| compound | space group | system | functional | remark | result |
|---|---|---|---|---|---|
| PbCl2 | - | free-standing 2D crystal, uniaxial Δa/a_0 = +1%, with a the shortest lattice vector | GGA-PBE | - | electron affinity χ 4.46 eV |
| Ca3Hf3Pb2C2 | No. 115 | constrained to the Ca3Hf3Sn2C2 lattice | r²SCAN | - | mean nearest-neighbor separation 2.497 angstrom; average distance from the Pb site to its 12 nearest neighbors 3.318 angstrom |
| CoRu3Si4 | No. 6 | +0.75% [100] uniaxial strain | GGA-PBE | - | cell volume per atom 13.3 Å³ per atom |
| Ti4S5Se3 | No. 156 | P3m1 ordered phase, 15% dissimilar pairs | PBE+D3(BJ) | - | cell volume per atom 19.4 Å³ per atom |
| Mo3ReS8 | Pmm2 | - | GFN1-xTB (tight binding) | doubtful: it relaxed to a cell whose proportions differ from the given one's by over 8% | cell volume per atom 17.7 Å³ per atom |
| Ge3SiO8 | No. 12 | +2.25% [100] uniaxial strain | HSE06@PBE | - | computed min. direct gap 4.108 eV |
| Zn5Sb | No. 155 | - | PET-OMat-S (machine-learned potential) | - | enthalpy of formation 0.09 eV/atom |
| Pt2SeTe3 | No. 12 | - | GGA-PBEsol | - | density of states within about 0.4 eV of the Fermi energy 0.341 states/eV per atom; energy difference ΔE with respect to the Cm ordered configuration -2.738 meV/atom |